First-principles data

## HfPdGa2 (P4/mmm)
r²SCAN results
plasma frequency: 5.86 eV
rms Fermi velocity: 7.27 ×10⁵ m/s
resistivity times mean free path: 10.7 ×10⁻¹⁶ Ω m²
lowest plasma frequency: 5.40 eV
highest plasma frequency: 6.07 eV
resistivity times mean free path along best axis: 10.1 ×10⁻¹⁶ Ω m²

## Rh3CuGa4 (I4/mmm)
r²SCAN results
plasma frequency: 3.97 eV
rms Fermi velocity: 5.33 ×10⁵ m/s
resistivity times mean free path: 19.1 ×10⁻¹⁶ Ω m²
lowest plasma frequency: 3.44 eV
highest plasma frequency: 4.22 eV
resistivity times mean free path along best axis: 17.0 ×10⁻¹⁶ Ω m²

## TiTaC (P3m1)
r²SCAN results
plasma frequency: 3.89 eV
rms Fermi velocity: 3.49 ×10⁵ m/s
resistivity times mean free path: 12.1 ×10⁻¹⁶ Ω m²
lowest plasma frequency: 3.86 eV
highest plasma frequency: 3.91 eV
resistivity times mean free path along best axis: 12.0 ×10⁻¹⁶ Ω m²

## YScCTe (P6_3mc)
r²SCAN results
plasma frequency: 2.03 eV
rms Fermi velocity: 4.73 ×10⁵ m/s
resistivity times mean free path: 60.4 ×10⁻¹⁶ Ω m²
lowest plasma frequency: 1.37 eV
highest plasma frequency: 2.29 eV
resistivity times mean free path along best axis: 48.9 ×10⁻¹⁶ Ω m²

## MgCu6In (Amm2)
r²SCAN results
plasma frequency: 7.19 eV
rms Fermi velocity: 9.23 ×10⁵ m/s
resistivity times mean free path: 9.44 ×10⁻¹⁶ Ω m²
lowest plasma frequency: 6.33 eV
highest plasma frequency: 8.11 eV
resistivity times mean free path along best axis: 7.66 ×10⁻¹⁶ Ω m²

## Y3NiIn5 (P-62m)
r²SCAN results
plasma frequency: 2.57 eV
rms Fermi velocity: 4.60 ×10⁵ m/s
resistivity times mean free path: 36.1 ×10⁻¹⁶ Ω m²
lowest plasma frequency: 2.00 eV
highest plasma frequency: 2.82 eV
resistivity times mean free path along best axis: 31.7 ×10⁻¹⁶ Ω m²

## Sr4Pt3Zn (Pmm2)
r²SCAN results
plasma frequency: 3.27 eV
rms Fermi velocity: 5.10 ×10⁵ m/s
resistivity times mean free path: 26.9 ×10⁻¹⁶ Ω m²
lowest plasma frequency: 1.93 eV
highest plasma frequency: 4.25 eV
resistivity times mean free path along best axis: 16.6 ×10⁻¹⁶ Ω m²

## YFeAl2 (Cmcm)
r²SCAN results
plasma frequency: 3.43 eV
rms Fermi velocity: 3.89 ×10⁵ m/s
resistivity times mean free path: 18.1 ×10⁻¹⁶ Ω m²
lowest plasma frequency: 3.01 eV
highest plasma frequency: 4.01 eV
resistivity times mean free path along best axis: 14.1 ×10⁻¹⁶ Ω m²

## ordered Sr0.75Ca0.25Al2 (P3m1)
r²SCAN results
plasma frequency: 4.36 eV
rms Fermi velocity: 5.95 ×10⁵ m/s
resistivity times mean free path: 16.4 ×10⁻¹⁶ Ω m²
lowest plasma frequency: 3.78 eV
highest plasma frequency: 4.62 eV
resistivity times mean free path along best axis: 15.1 ×10⁻¹⁶ Ω m²

## Fe2ZnC (R3m)
r²SCAN results
plasma frequency: 4.11 eV
rms Fermi velocity: 4.67 ×10⁵ m/s
resistivity times mean free path: 15.2 ×10⁻¹⁶ Ω m²
lowest plasma frequency: 3.81 eV
highest plasma frequency: 4.66 eV
resistivity times mean free path along best axis: 14.4 ×10⁻¹⁶ Ω m²

## Zr4Ir7Ga6 (Im-3m)
r²SCAN results
plasma frequency: 2.13 eV
rms Fermi velocity: 1.78 ×10⁵ m/s
resistivity times mean free path: 21.4 ×10⁻¹⁶ Ω m²
spin polarisation of current: 38 %

## AgAuBi (F-43m)
r²SCAN results
plasma frequency: 5.94 eV
rms Fermi velocity: 10.0 ×10⁵ m/s
resistivity times mean free path: 14.2 ×10⁻¹⁶ Ω m²